Computed values

Q: What does RPBE give for O migration along the hcp Ru (10-11)[1-210] symmetric tilt GB (remark: the same calculation in r2SCAN missed its lab check)?
A: The ΔE for moving the solute from its most stable bulk Ru site to the segregation site (negative = downhill) is -0.77 eV.